Computed values

* Hf(CN₂)F₂ [P4/mmm]: r2SCANh net magnetic moment 0.00 μB/atom
* TaON [Pca21]: rev-vdW-DF2 net magnetic moment 0.00 μB/atom
* Sr3Hg4CdO8 [R-3m]: r²SCAN net magnetic moment 0.00 μB/atom
* HfTaZnGa₄Si [Pmm2]: r²SCAN net magnetic moment 0.00 μB/atom
* HfTi₂Cu [P4/mmm]: r²SCAN net magnetic moment 0.00 μB/atom
* molybdic oxide (MoO₃) [I23]: r²SCAN net magnetic moment 0.00 μB/atom
* ScSnS₃ [C2/m]: r²SCAN net magnetic moment 0.00 μB/atom
* YRhSe₂S [Pnma]: HSE06+D3 net magnetic moment 0.00 μB/atom
* Zr₂Ag₅B₂ [P3̄m1]: r²SCAN net magnetic moment 0.00 μB/atom
* RbBaP [P4/nmm]: r2SCAN+rVV10 net magnetic moment 0.00 μB/atom
* CuIn5Se8 [P-42m]: r2SCAN+rVV10 net magnetic moment 0.00 μB/atom
* Ti₆Fe₆H [P4/mmm]: r²SCAN net magnetic moment 0.28 μB/atom
* HgGa2S2 [P-6m2]: r2SCAN+rVV10 net magnetic moment 0.00 μB/atom
* AuSi₂P₃ [Cc]: r2SCAN+rVV10 net magnetic moment 0.00 μB/atom
* As2Se5 [Cc]: r2SCAN+rVV10 net magnetic moment 0.00 μB/atom
* Hf₂O [P3̄m1]: r²SCAN net magnetic moment 0.00 μB/atom
* CaHfNi2Sb2 [I-42d]: r²SCAN net magnetic moment 0.00 μB/atom
* Ti₂NbGeC [Cmcm]: GGA-PBEsol net magnetic moment 0.00 μB/atom
* RaTiO₃ [P4mm]: r²SCAN net magnetic moment 0.00 μB/atom
* VNi₂Ga₂ [P3̄m1]: GGA-PBEsol net magnetic moment 0.24 μB/atom
* KAlHF₃ [Cmmm]: r2SCAN+rVV10 net magnetic moment 0.00 μB/atom
* Mg₅Al₆O₁₄ [Pmma]: GGA-PBEsol net magnetic moment 0.00 μB/atom
* CaGa₂Al₂Ti₅N₁₀ [P3m1]: r²SCAN net magnetic moment 0.00 μB/atom
* chromium tetraboride (CrB₄) [Immm]: r²SCAN net magnetic moment 0.00 μB/atom
* caesium auride (CsAu) [Fm3̄m]: r²SCAN net magnetic moment 0.00 μB/atom
* Cs₈AlO₄ [I4/mcm]: r²SCAN net magnetic moment 0.04 μB/atom
* Ca₂Y₃Bi₄Hf₃O₈ [Amm2]: GGA-PBEsol net magnetic moment 0.00 μB/atom
* MgZnC [F-43m]: r²SCAN net magnetic moment 0.00 μB/atom
* NaTaMoO₆ [P1]: r2SCAN+U net magnetic moment 0.00 μB/atom
* Mg₃Si(BO₃)₂(CO₃)₂ [R3̄]: r2SCAN+rVV10 net magnetic moment 0.00 μB/atom
* SrCuPF [P4/mmm]: r2SCAN+rVV10 net magnetic moment 0.00 μB/atom
* primitive tetragonal HoRh₄B₄: r²SCAN (remark: 4f moments left out) net magnetic moment 0.00 μB/atom